DFT results

Within r2SCAN+rVV10 with HSE06 band edges, an arsenic interstitial defect (As_i) in 1T-hafnium disulphide [P-3m1, trigonal] (remark: a lower state may be missing; the guest may have taken a host atom's site; a charge may not be stable; a further charge may be stable) is found to have a most positive stable charge state of 3 e. Within r2SCAN with HSE06 band edges, iron on the silicon site (FeSi) in 4H-silicon carbide (on the 2b site with 4 C neighbours at a mean 1.89 Å) (remark: a further charge may be stable; this method missed its lab check) is found to have a most positive stable charge state of 2 e. Tantalum on the silicon site (TaSi) in zinc-blende Ge0.5Si0.5 [F-43m, cubic] was studied in DFT-HSE06, where its most positive stable charge state equals 1 e and its minimum stable charge q_min equals -1 e. Scandium on the zinc site (ScZn) in rhombohedral ZnInGaO4 (indium gallium zinc oxide) [R3m, rhombohedral] was studied in DFT-HSE06 (remark: a further charge may be stable; this method missed its lab check), where its most positive stable charge state equals 1 e and its minimum stable charge q_min equals 0.00 e. B on O's site in WO3 [P21/c] (on the 4e site with 2 W neighbours at a mean 1.91 Å) was studied in r2SCAN with HSE06 band edges (remark: a lower state may be missing; a further charge may be stable), where its most positive stable charge state equals 5 e and its minimum stable charge q_min equals 4 e. Within DD-RSH-CAM, a sodium interstitial defect (Na_i) in ZB indium(III) arsenide (remark: a lower state may be missing; this method missed its lab check) is found to have a most positive stable charge state of 1 e and a minimum stable charge q_min of 0.00 e. Phosphorus on the nitrogen site (PN) in alpha-silicon nitride [P31c, trigonal] (on the 6c site with 3 Si neighbours at a mean 1.73 Å) was studied in r2SCAN with HSE06 band edges, where its most positive stable charge state equals 2 e and its minimum stable charge q_min equals -2 e. A hydrogen interstitial defect (H_i) in h-boron nitride [P63/mmc, hexagonal] was studied in r2SCAN+rVV10 with HSE06 band edges, where its most positive stable charge state equals 1 e and its minimum stable charge q_min equals -1 e. Within r2SCAN with HSE06 band edges, a lithium interstitial defect (Li_i) in polar orthorhombic zirconium oxide (remark: the carriers may be the host's own; a lower state may be missing; a further charge may be stable) is found to have a most positive stable charge state of 1 e and a minimum stable charge q_min of 0.00 e. Antimony on the indium site (SbIn) in w-indium(III) nitride was studied in DFT-HSE06 (remark: a further charge may be stable; this method missed its lab check), where its most positive stable charge state equals 2 e and its minimum stable charge q_min equals 0.00 e. Indium on the germanium site (InGe) in rutile germanium oxide was studied in DD-RSH-CAM (remark: a further charge may be stable; this method missed its lab check), where its most positive stable charge state equals 0.00 e and its minimum stable charge q_min equals -1 e. Silicon on the oxygen site (SiO) in rutile (titania) was studied in r2SCAN with HSE06 band edges (remark: a charge may not be stable; a further charge may be stable), where its most positive stable charge state equals 6 e.